Calculated properties

| crystal | case | functional | remark | result |
|---|---|---|---|---|
| single Ge atom adsorbed on monolayer 1T-ZrS₂ | - | r²SCAN+rVV10 | this method missed its lab check on barriers; may depend on the cell and k-mesh | hopping barrier along the easiest diffusion direction 0.534 eV |
| the reaction NiCl2* → NiCl* + Cl* on Ni-terminated δ-Ni2Si(100) (axes b < a < c) precovered with 5.7 I per nm² | 1.05 nm² cell | RPBE//rev-vdW-DF2 | this method puts whole depositions too far uphill; it may split as it lands | Δ_rE for separately adsorbed species -0.06 eV |